Computed values

[PBE] Re2N (space group P63/mmc, #194), (10-10) face, slab thickness = 7.4 Å: surface energy per unit area = 2.0 J m⁻²
[PBEsol] ScIn2AlO6 (space group R3, #146): static k value = 15
[HSE06] GeHf3O8 (space group C2, #5), neutral oxygen monovacancy (V_O) (site 2 of 4), cell size N_atoms = 24: calculated largest Eg near the Fermi energy = 3.144 eV, calculated energy separation between the highest filled and lowest empty states = 3.079 eV
[PBEsol] WMo2Si6 (space group C222), (001) surface, 6.6 Å film: surface energy per unit area = 2.3 J m⁻²
[PET-OMat-S (machine-learned potential)] NaCl-type rubidium bromide, neutral rubidium monovacancy (V_Rb), Br-rich limit, 32-atom supercell: E_f = -0.8 eV
[PBE] Zr5C2N3 (space group R-3m, #166), sulfur on the carbon site (S_C), 1-in-8 replacement: energy of substitution = 0.3 eV
[PBEsol] CdZn2In2O6 (space group R3m, #160): modulus of rigidity (Hill average) = 34.95 GPa, modulus of elasticity (Hill average) = 96.72 GPa, single-crystal elastic constant C11 = 196.7 GPa, single-crystal elastic constant C12 = 132.8 GPa
[optB88-vdW] α-molybdenum diboride, oxygen on the boron site (O_B), 1-in-16 replacement: DOS within ~0.4 eV of EF = 0.466 states/eV per atom
[r2SCANh] ZrTi3O8 (space group Pm, #6), neutral native titanium interstitial (Ti_i), cell size N_atoms = 24: calculated largest Eg near the Fermi energy = 2.888 eV, calculated energy separation between the highest filled and lowest empty states = 0.960 eV, net spin magnetic moment per cell = 2 Bohr magnetons, largest local spin magnetic moment μ_spin = 0.660 Bohr magnetons
[WC] HfZrNb4C2N4 (space group C2/m, #12) (remark: doubtful: it includes the strain energy of another functional's geometry): mixing energy relative to ZrNb2CN2 and HfNb2CN2 in the Immm structure = 0.048 meV atom⁻¹
[PBE] LaSi2TaO8 (space group I-4m2, #119) (remark: doubtful: it includes the strain energy of another functional's geometry): heat of formation = -2.8 eV/atom
[revPBE] Li2VBiO6 (space group R3, #146): mean atomic volume = 12 Å³/atom
[PBEsol] HfTiC2 (space group Pmmn, #59), (0 1 0) face, slab thickness = 9.1 Å: calculated band gap = 0.0 eV
[PBEsol] MnP-type palladium monosilicide, (1 0 0) face, slab thickness = 11.2 Å: calculated band gap = 0.0 eV [lab value: bulk PdSi (B31, Pnma): band gap = 0 eV (a metal, no gap)]
[PBE+D3(BJ)] niobium disulphide (space group R-3m, #166), ultrathin sheet, number of layers: 1: work function Φ = 5.3 eV
[MACE-MPA-0 (machine-learned potential)] GaAl4P5 (space group I-4m2, #119): mean atomic volume = 21 Å³/atom
[r²SCAN] ZrNb3C2N2 (space group P3m1, #156), neutral carbon monovacancy (V_C) (next to 3 Nb and 3 Zr), 32-atom cell, μi = μi(pure element): E_f = 1.7 eV
[PET-OMAD-S (machine-learned potential)] fcc platinum: bulk modulus = 264 GPa [lab value: bulk modulus = 279 GPa]
[PBEsol] scandium orthoaluminate (space group R3c, #161) (remark: doubtful): electron effective mass m* = 6.26 m_e
[PBEsol+D3] chalcopyrite copper aluminum telluride, (1 1 0) face, slab thickness = 4.3 Å: electron affinity = 3.7 eV
[PET-OMat-S (machine-learned potential)] NiCu2 (space group Immm), (100) surface, 3.7 Å film: surface energy per unit area = 2.0 J m⁻²
[PBEsol+D3] InAlN2 (space group R3m, #160), (11-20) face, slab thickness = 10.0 Å (remark: doubtful: it includes the strain energy of another functional's geometry): surface energy per unit area = 1.8 J m⁻²
[PET-MAD-S 1.6 (machine-learned potential)] elemental silver (space group R-3m, #166), (10-11) face, slab thickness = 7.4 Å: surface energy per unit area = 1.0 J m⁻² [lab value: Ag (Fm-3m): mean surface energy = 1.14 J/m² (crystal-vapor)]
[r²SCAN] Al5N2PAs2 (space group R3m), neutral Al vacancy (site 5 of 5), 30-atom cell, from the pure elements (remark: doubtful: it includes the strain energy of another functional's geometry): E_f = 3.4 eV
[PBEsol] Bi3SbS3Te3 (space group Cm, #8), (0 1 0) face, slab thickness = 6.3 Å: E_vac − E_VBM = 5.0 eV
[LDA] Cd2SSe (space group R-3m, #166), neutral native cadmium interstitial (Cd_i), cell size N_atoms = 28: DOS within ~0.4 eV of EF = 0.105 states/eV per atom
[PBE] CoNiGeSi (space group P21/m, #11), (0 0 1) face, slab thickness = 5.8 Å: work function Φ = 4.4 eV
[PBEsol] Ge2STe (space group Cm, #8), (0 1 0) face, slab thickness = 8.0 Å: calculated band gap = 0.7 eV
[PBE] WMo (space group Cmmm, #65) (remark: doubtful: it includes the strain energy of another functional's geometry): heat of formation = 0.0 eV/atom
[optB88-vdW] GaAl3Sb3As (space group Amm2) (remark: doubtful: it includes the strain energy of another functional's geometry): mixing energy relative to GaAl3As4 and GaAl3Sb4 in the Amm2 structure = 34.03 meV atom⁻¹
[LDA] PtPdF8 (space group C2, #5), (1 0 0) face, slab thickness = 6.7 Å: E_vac − E_VBM = 8.9 eV
[PBE+D3(BJ)] NbW3Se3STe4 (space group Pm, #6): mean atomic volume = 22 Å³/atom